{"formula": "Ba₂Fe₃O₈", "sg": "#2", "xc": "r2SCAN+U", "averaged Ba self-IFC [N/m]": 98, "averaged Fe self-IFC [N/m]": 380, "averaged O self-IFC [N/m]": 178}
{"formula": "ordered AlSb₀.₅As₀.₅", "sg": "#115", "case": "valence-band holes", "xc": "PBEsol on HSE06 bands with spin–orbit coupling", "ħω_max [meV]": 46}